Simulation summary

1. WAl<sub>3</sub> [Pmm2, no. 25]: GGA-PBEsol DOS near E<sub>F</sub> (about ±0.2 eV) 0.347 states/eV per atom, mean Fermi velocity ⟨v<sub>F</sub>⟩ 5.263 10⁵ m/s, ħω_p (directional average) 4.510 eV, bulk resistivity × MFP, directional mean 14.89 10⁻¹⁶ Ω m²
2. Sc<sub>2</sub>PtAg [P4/mmm, no. 123]: SCAN (remark: doubtful) DOS near E<sub>F</sub> (about ±0.2 eV) 0.562 states/eV per atom